Computed values

compound & symmetry & system & method & remark & result \\
\hline
hexagonal Hf$_4$Al$_3$ & No. 191 & - & optB88-vdW//rev-vdW-DF2 & not checked against measurements & temperature-dependent free energy of formation evaluated at 200 °C in the harmonic approximation -0.365 eV per atom; temperature-dependent free energy of formation evaluated at 300 °C in the harmonic approximation -0.361 eV per atom; temperature-dependent free energy of formation evaluated at 400 °C in the harmonic approximation -0.357 eV per atom \\
gas-phase dissociative electron attachment e⁻ + 1,2,4,5-C6H2F4 → C6H2F3 (SMILES Fc1[c]cc(F)c(F)c1) + F⁻ & - & parent molecule: 1,2,4,5-tetrafluorobenzene & ωB97M-V//ωB97X-D3(BJ) & not checked against measurements & reaction threshold energy from thermochemistry at 0 K 2.07 eV \\
rhombohedral Li$_2$BaMg$_2$Si$_2$ & No. 166 & at the r2SCAN equilibrium geometry & r2SCAN + spin-orbit coupling + Boltzmann transport with a constant mean free path & the same calculation in r2SCAN missed its lab check; its Fermi surface is small, so slight doping could change this greatly; it has a gap, or nearly one, in some functional, so may be no metal & weak-field ordinary Hall coefficient at 295 K with the magnetic field along the a axis -147 ×10⁻¹⁰ m³/C; R$_H$ (ordinary, B → 0, B ∥ c, T = 295 K, negative if electron-like) 85.0 ×10⁻¹⁰ m³/C; ordinary R$_H$ at 295 K (low-field limit, directional average, negative if electron-like) -69.4 ×10⁻¹⁰ m³/C \\
otherwise H-covered Si(110) & - & band of the Si-Si stretch of SiH3 bonded to Si (mixed with the motion of the slab's own bonds; one mode per cell) at the reacting site before the step SiH3* → SiH* + H2(g) (at two bonded surface atoms (Si-SiH3 and Si-H)), 1.3 nm² cell & r2SCAN+rVV10 & - & average length of the stretching bonds 2.359 angstrom; Cartesian spring constant between the bonded atoms along the internuclear axis 8.3 eV/Å² \\
dehydrated a-SiO$_2$ (1.4 free OH nm⁻², strained and exposed Si) & - & reaction HfCl4 → HfCl3* + Cl* at a full inhibitor layer of aniline (bound by aniline → C6H6N* + H*; 1.4 per nm²), cell footprint 1.45 nm² & r2SCAN+rVV10 & an unconfirmed saddle; one patch of a glass that a learned potential made; the slab has a lower form & Bader charge of the reacting Si atom at the transition state 3.24 e; Bader charge of the reacting O atom at the transition state -1.48 e; Bader charge of the reacting Hf atom at the transition state 2.51 e; Bader charge of the reacting Cl atom at the transition state -0.72 e \\
tetragonal (P42/nmc) ZrO2 with Gd on 6.25% of the cation sites and Nb on 6.25% of the cation sites & - & stress-free, one quasi-random Zr28Gd2Nb2O64 cell & HSE06 on r2SCAN+rVV10 geometries & not checked against measurements; 4f levels left out & offset of the highest occupied level from that of the polar Pca2_1 phase, aligned at the anions -0.16 eV; conduction-band-minimum shift from the polar Pca21 phase's value, anion-aligned 0.01 eV \\
hydroxylated monoclinic ZrO$_2$($\bar{1}$11) facet bearing 4.5 bridging OH groups per square nanometer & - & reaction O-H* + Ru(EtCp)2 → O-Ru(EtCp)* + EtCpH (Ru(EtCp)2 = bis(ethylcyclopentadienyl)ruthenium) at a full inhibitor layer of acetic acid (bound by AcOH + OH* → C2H3O2* + H2O; 4.5 per nm²), less one molecule per cell,, 1.33 nm² supercell, gas pressure 10 Pa & transition-state theory on r2SCAN+rVV10 & not checked against measurements; with estimated vibrations & log10(net TOF / s⁻¹) at 150 °C, without competing reactions -25.1; log10(net TOF / s⁻¹) at 250 °C, without competing reactions -20.7; log10(net TOF / s⁻¹) at 350 °C, without competing reactions -17.6 \\
one potassium atom on an unsupported 1T-HfS$_2$ monolayer with two sulfur vacancies, one on each side, at the closest possible distance & - & at the highest point of the minimum-energy path through the sheet & r2SCAN+rVV10 & - & E$_{def}$ of the sheet 2.78 eV \\